PtPdSe4 [P21/c], +0.8% uniaxial strain along [001] / HSE06@PBE / calculated band gap: 0.67 eV